DFT-r2SCAN run on HfPd2Ag [P4/mmm, #123], H_i^{×} center, 32-atom simulation cell, with respect to the elemental phases (remark: doubtful) finished: defect formation energy = 0.33 eV